Task: estimate the r2SCAN+D3(BJ)-ATM+SOC result for Cs3K3H4F2 (space group C2).
Answer: energy of formation -1.2 eV/atom